Simulation summary

Formula & Space group & System & experimental value & Method & Remark & Result \\
\hline
Mg2GeSiN4 & Pc & neutral N vacancy (site 4 of 4), 32-atom cell, from the pure elements & - & LDA & - & formation enthalpy 4.66 eV \\
Hf2CN & P4/mmm & - & - & PBE & - & mean density of states in a window of roughly ±0.4 eV centred on E$_F$ 0.224 states/eV per atom; mixing energy relative to HfN and HfC in the Fm$\bar{3}$m structure -66.19 meV per atom \\
L12 Au3Ni & Pm-3m & - & - & PBE & doubtful & mean density of states in a window of roughly ±0.2 eV centred on E$_F$ 0.600 states/eV per atom \\
alpha-LiGaO2 & R-3m & (11-20) surface, 5.8 Å film & - & SevenNet-0 (machine-learned potential) & - & surface energy per unit area 1.30 J m⁻² \\
orthorhombic Mo$_2$NbW & Cmmm & - & - & PET-OMat-S (machine-learned potential) & without LO-TO splitting & highest phonon wavenumber at q = 0 (without LO–TO splitting) 244 1/cm \\
orthorhombic ordered Zr$_{0.5}$Ti$_{0.5}$Si & Pmn2$_1$ & bismuth atom occupying a silicon lattice site (BiSi) (next to 2 Si, 4 Ti and 3 Zr), substituted fraction x = 1/16 & - & PBEsol & doubtful: it includes the strain energy of another functional's geometry & substitution energy 2.94 eV \\
NiPt & - & (110) film, about 12 Å thick ({100} on the underlying cubic axes) & - & PBEsol & - & mean density of states in a window of roughly ±0.2 eV centred on E$_F$ 1.564 states/eV per atom; near-E$_F$ spin polarization -57.43 %; maximum site-projected spin moment 0.849 μ_B \\
orthorhombic Ge$_2$NiPt & Pmn2$_1$ & (010) face, thickness t = 5.6 Å & - & r2SCAN & - & mean density of states in a window of roughly ±0.2 eV centred on E$_F$ 0.554 states/eV per atom \\
triclinic B$_2$BrLaO$_4$ & P$\bar{1}$ & - & - & r2SCAN & - & mean atomic volume 14.1 Å3/atom \\
trigonal Ca$_2$H$_9$MgNi$_3$ & P$\bar{3}$m1 & - & - & PBEsol & - & E$_f$ -0.45 eV per atom \\
orthorhombic GeSi$_3$TaTi$_3$ & Pmm2 & zirconium atom occupying a titanium lattice site (ZrTi) (site 2 of 3), 16.7% Zr-doped, at a (001) biaxial strain of -1.2% (ordered structure's axes) & - & PBEsol & - & unit cell dimension a 3.533 Å; cell length b 4.367 Å; lattice constant c 7.714 Å; mean distance between the dopant and its 12 nearest neighbours 2.827 Å; change in average atomic volume 1.405 % \\
orthorhombic ClCrO$_4$Sr$_2$ & Pbcm & neutral vacancy on the oxygen sublattice (VO) (site 2 of 2), vs. pure elements, 32 atoms/cell & - & r2SCAN & doubtful & formation enthalpy 4.34 eV \\
Nb2WMoS8 & P3m1 & Ta substituting for Nb (site 1 of 2), 16.7% Ta & - & GFN1-xTB (tight binding) & - & mean density of states in a window of roughly ±0.4 eV centred on E$_F$ 0.468 states/eV per atom \\
monoclinic In$_6$SSe$_4$Te & Cm & - & - & PBE+D3(BJ) & - & mean spacing of neighbouring layers 8.354 Å \\
B2 MgRh & - & - & - & PBEsol & doubtful & mean density of states in a window of roughly ±0.2 eV centred on E$_F$ 0.633 states/eV per atom \\
Li3PS4 & I-42m & (100) surface, 13.9 Å film & - & PW91 & - & electron affinity (EA) 3.30 eV \\
gamma AlTi & - & (110) face, thickness t = 6.0 Å & - & PBE & - & surface energy per unit area 1.69 J m⁻² \\
monoclinic ordered Si$_{0.25}$Ge$_{0.75}$O$_2$ & C2 & - & - & r2SCAN & - & hole effective mass (harmonic mean over directions) 2.711 mₑ; mixing energy relative to SiO$_2$ and GeO$_2$ in the P41212 structure 6.107 meV per atom \\
monoclinic Al$_2$AsGaSb$_2$ & Cm & germanium atom occupying an aluminum lattice site (GeAl), substituted fraction x = 1/10 & - & PBEsol & - & computed ε(lowest unoccupied) − ε(highest occupied) 0.000 eV \\
hcp Tb & P6$_3$/mmc & - & a = 3.606, c = 5.697 Å (α, close-packed hexagonal, 297 K), density 8.23 g/cm³ & PBE & not the ground state & unit cell dimension a 3.600 Å; lattice constant c 5.784 Å; density 8.132 g/cm^3; mean nearest-neighbour (NN) spacing 3.561 Å; separation of the closest pair of atoms 3.561 Å \\
ε-Cu$_3$Sn & Pmmn & - & - & PBEsol & - & mean density of states in a window of roughly ±0.2 eV centred on E$_F$ 0.265 states/eV per atom \\
monoclinic C$_6$GePbSi$_6$Sn$_2$ & Pm & - & - & r2SCAN & - & mean nearest-neighbour (NN) distance of germanium for a coordination number of 4 2.385 Å; mean nearest-neighbour (NN) distance of lead for a coordination number of 4 2.894 Å \\
chalcopyrite CuGaSe2 & I-42d & Ge substituting for Ga, 1 in 8 & - & PBEsol & - & substitution energy 1.43 eV \\
orthorhombic Ga$_2$InP$_3$ & Cmc2$_1$ & (110) face, thickness t = 3.9 Å & - & WC & doubtful: it includes the strain energy of another functional's geometry & surface energy per unit area 0.59 J m⁻² \\
BaSrTi2O6 & I4mm & neutral O interstitial, 30-atom cell, from the pure elements & - & PBEsol & - & formation enthalpy 1.66 eV \\
Ti5VN6 & C2/m & (100) surface, 18.8 Å film & - & r2SCAN+rVV10 & - & mean density of states in a window of roughly ±0.2 eV centred on E$_F$ 0.452 states/eV per atom \\
LaIrSi3 & I4mm & (100) surface, 4.3 Å film & - & PBEsol+SOC & - & mean density of states in a window of roughly ±0.2 eV centred on E$_F$ 0.658 states/eV per atom \\
cubic Li$_{15}$Si$_4$ & I$\bar{4}$3d & neutral vacancy on the lithium sublattice (VLi) (12-fold site), 38 atoms/cell & - & PBE & doubtful & mean density of states in a window of roughly ±0.4 eV centred on E$_F$ 0.313 states/eV per atom \\
orthorhombic Ge$_3$Ta$_5$ & Fmmm & gallium atom occupying a germanium lattice site (GaGe) (9-fold site), substituted fraction x = 1/12 & - & PBE & - & substitution energy -0.03 eV \\
cubic Ag$_2$CdLi & Fm$\bar{3}$m & neutral antisite lithium on the cadmium sublattice (LiCd), vs. pure elements, 32 atoms/cell & - & PBE & doubtful & formation enthalpy -0.13 eV \\
wurtzite MgO & P63mc & In substituting for Mg, 1 in 18 & - & PET-MAD-S 1.6 (machine-learned potential) & - & substitution energy 3.86 eV \\
orthorhombic AlGaN$_5$Sc$_3$ & Imm2 & - & - & PET-OMat-S (machine-learned potential) & - & E$_f$ -1.39 eV per atom \\